Calculated properties

a-SiO₂ with an OH site density of 4.1 sites/nm², reaction O-H* + PH3 → O-PH2* + H2, simulation cell cross-section 1.45 nm²
functional: optB88-vdW//r2SCAN+rVV10
remark: r2SCAN+rVV10 missed its lab check on barriers; one patch of a glass that a learned potential made; the slab has a lower form
Ea from the adsorbed state: 2.92 eV
TS energy relative to separated reactants: 2.36 eV

Cl-capped silicon (100)-(2×1) surface, one Cl on each atom of the dimers, reaction Cl* + SiHCl3 → H* + SiCl4, simulation cell cross-section 1.18 nm²
functional: ωB97M-V//r2SCAN+rVV10
remark: r2SCAN+rVV10 missed its lab check on barriers
Ea from the adsorbed state: 2.07 eV
TS energy relative to separated reactants: 1.77 eV